{"compound": "La₃In", "space_group": "P6₃/mmc, no. 194", "method": "AM05", "density of states within about 0.2 eV of the Fermi level [states/eV per atom]": 1.324}
{"compound": "Cr₂Tl", "space_group": "I4/mmm, no. 139", "system": "+3% (001) biaxial strain, out-of-plane dimension fixed", "method": "r²SCAN", "density of states within about 0.2 eV of the Fermi level [states/eV per atom]": 0.893, "mean Fermi velocity [10⁵ m/s]": 3.259, "energy relative to the unstrained cell [meV/atom]": 30.61, "mean in-plane stress, positive in tension [GPa]": 10.12}
{"compound": "NbWMoS6", "space_group": "Cm", "system": "-1% biaxial strain in the (100) plane", "method": "GFN1-xTB (tight binding)", "density of states within about 0.2 eV of the Fermi level [states/eV per atom]": 0.652}
{"compound": "TiTaO4", "space_group": "Cmmm", "system": "-3% uniaxial strain along [010], other dimensions held", "method": "GGA-PBE", "density of states within about 0.2 eV of the Fermi level [states/eV per atom]": 0.520, "spin polarisation near the Fermi level [%]": 54.96, "largest spin moment on one atom [μB]": 0.491, "energy relative to the unstrained cell [meV/atom]": 14.07, "uniaxial stress, positive in tension [GPa]": -13.27}
{"compound": "TaNbN₂", "space_group": "C2/m, no. 12", "system": "+3% shear deformation between [001] and [010]", "method": "GGA-PBE", "density of states within about 0.2 eV of the Fermi level [states/eV per atom]": 0.356, "energy relative to the unstrained cell [meV/atom]": 4.738, "shear stress [GPa]": 4.621}
{"compound": "NbWS₄", "space_group": "Cm, no. 8", "system": "biaxially strained by +1.2% in the (100) plane", "method": "GGA-PBEsol", "density of states within about 0.2 eV of the Fermi level [states/eV per atom]": 0.440}
{"compound": "TiNbV₂N₄", "space_group": "P3m1, no. 156", "system": "biaxially strained by -4.5% in the (0001) plane", "method": "DFT-LDA", "density of states within about 0.2 eV of the Fermi level [states/eV per atom]": 0.559, "energy relative to the unstrained cell [meV/atom]": 93.74, "mean in-plane stress, positive in tension [GPa]": -10.09}
{"compound": "Pd₂CuIn", "space_group": "P6̄m2, no. 187", "system": "under 4 GPa pressure", "method": "GGA-PBE", "density of states within about 0.2 eV of the Fermi level [states/eV per atom]": 0.520}
{"compound": "MgGaP₂C₂", "space_group": "Pmm2, no. 25", "method": "DFT-LDA", "remark": "doubtful", "density of states within about 0.2 eV of the Fermi level [states/eV per atom]": 0.266}
{"compound": "TiSnS₄", "space_group": "P2/m, no. 10", "method": "vdW-DF", "density of states within about 0.2 eV of the Fermi level [states/eV per atom]": 0.208}
{"compound": "manganese germanium nitride", "space_group": "P3m1, no. 156", "system": "biaxially strained by -2% in the (0001) plane", "method": "GGA-PBEsol", "remark": "not the ground state", "density of states within about 0.2 eV of the Fermi level [states/eV per atom]": 0.478, "mean Fermi velocity [10⁵ m/s]": 2.640, "spin polarisation near the Fermi level [%]": -49.56, "largest spin moment on one atom [μB]": 2.113, "measured": "unstrained MnGeN2 (phase not stated): ordered moment = 4.8 μB (for Mn, 4.2 K)"}
{"compound": "TiNiSi4", "space_group": "R-3m", "method": "SCAN", "density of states within about 0.2 eV of the Fermi level [states/eV per atom]": 0.317}